* phosphorus(III) oxide (P21/m): G0W0@r2SCAN computed min. direct gap (G0W0, incl. SOC) 6.40 eV, computed difference between the direct and fundamental band gaps (G0W0+SOC) 0.11 eV
* gallium(III) arsenate (P21/c): G0W0@r2SCAN (with r2SCAN's spin-orbit coupling added) computed min. direct gap (G0W0, incl. SOC) 3.81 eV, computed difference between the direct and fundamental band gaps (G0W0+SOC) 0.00 eV
* LiAlO2 (I-42d): G0W0@r2SCAN computed min. direct gap (G0W0, incl. SOC) 8.76 eV, computed difference between the direct and fundamental band gaps (G0W0+SOC) 0.18 eV
* Sr11As6O2 (P-4m2): G0W0@r2SCAN (with r2SCAN's spin-orbit coupling added) computed min. direct gap (G0W0, incl. SOC) 1.96 eV, computed difference between the direct and fundamental band gaps (G0W0+SOC) 0.00 eV